With HISS, we obtain for O vacancy with 2 added H atoms near the amorphous Al2O3/amorphous InGa3Zn2O8 interface (z = 0.7 Å into amorphous Al2O3, with z = 0 at interface 1) (remark: one site in one model; one charge is only metastable; includes a wider rearrangement of the stack; the same calculation in HSE06 missed its lab check) a transition level above valence band of amorphous InGa3Zn2O8 (+2/+1) of 5.56 eV.
Calculations on Ga-site Sn with added H close to the a-HfO2/a-InGa3Zn2O8 interface (z = 1.4 Å into amorphous InGa3Zn2O8, with z = 0 at interface 1) with HSE06 hybrid DFT (remark: one site in one model; one charge is only metastable; the passivant doesn't stay bonded at the defect; includes a wider rearrangement of the stack; this method missed its lab check) yield a transition level above valence band of amorphous InGa3Zn2O8 (+2/+1) of 4.63 eV and a transition level above valence band of amorphous InGa3Zn2O8 (+2/0) of 3.89 eV.